DFT results

| crystal | case | method | remark | result |
|---|---|---|---|---|
| cadmium-doped γ-InSe, R3m, with Cd substituting for 6.25% of the In atoms (1.1×10²¹ /cm³) | bulk, supercell with neutral dopants, site next to 3 Se and 1 In in the lower (−z) half-layer, fixed undoped r2SCAN+rVV10 lattice, Wyckoff site symmetry 3m, spin-orbit coupling omitted | HSE06 on r²SCAN+rVV10 geometries | not checked against measurements; another form is close in energy, and other methods may prefer it; unreliable, as the coarse k-mesh may polarize the carriers falsely | exchange splitting of the valence band maximum (minority minus majority spin) 0.277 eV; E_c(minority spin) − E_c(majority spin) 0.023 eV |
| GaN (P63mc) with Pb on 6.25% of the Ga sites (2.7×10²¹ cm⁻³) | periodic array of neutral dopants, at the undoped r2SCAN lattice, no spin-orbit coupling | HSE06 on r²SCAN geometries | not checked against measurements; unreliable, as the coarse k-mesh may polarize the carriers falsely; its carriers are neither clearly free nor bound | exchange splitting of the valence band maximum (minority minus majority spin) 0.122 eV |